DFT results

Q: What does optB88-vdW//rev-vdW-DF2 give for the surface reaction CH₃CH(CH₃)OH_ads → CH₃CH(CH₃)O_ads + H_ads on Mo(110) with 4.5 × 10¹⁴ cm⁻² of preadsorbed N(CH₃)₂ (lateral cell area: 1.12 nm²) (remark: the same calculation in rev-vdW-DF2 missed its lab check on clean surfaces' barriers; the layer rearranges into a higher form than its reference, and a lower one may exist; any barrier to entering the layer is left out)?
A: The energy of the transition state relative to the gas-phase reactant is -0.02 eV.

Task: estimate the optB88-vdW//rev-vdW-DF2 result for the reaction HI* → H* + I* on Ru(0001) precovered with 1.9 (Cp) per nm² (1.59 nm² cell) (remark: the same calculation in rev-vdW-DF2 missed its lab check on clean surfaces' barriers; any barrier to entering the layer is left out).
Answer: energy of the transition state relative to the gas-phase reactant -0.46 eV

Q: What does optB88-vdW//rev-vdW-DF2 give for Rh(acac)3* -> Rh(acac)2* + acac* on Rh(111), CO precoverage 5.7 per nm² (1.57 nm² cell, acac: acetylacetonate) (remark: the same calculation in rev-vdW-DF2 missed its lab check on clean surfaces' barriers; the saddle has no imaginary mode on a rigid slab; any barrier to entering the layer is left out; DFT didn't follow the whole path)?
A: The energy of the transition state relative to the gas-phase reactant is -1.33 eV.

Q: What does RPBE//rev-vdW-DF2 give for the surface reaction Ir(CH₂CHCH₂)(CO)₃_ads → Ir(CH₂CCH₂)(CO)₃_ads + H_ads on Ir(211) with 2.2 × 10¹⁴ cm⁻² of preadsorbed CH₂CHCH₂ (lateral cell area: 1.82 nm²)?
A: The energy of the transition state relative to the gas-phase reactant is 0.13 eV and the energy of the transition state less that on the clean surface, both relative to the gas is 1.80 eV.